Task: estimate the PBEsol result for HfO8Ti3 (Cmmm, orthorhombic) (-1% (001) biaxial strain).
Answer: V/N 10.7 Å3/atom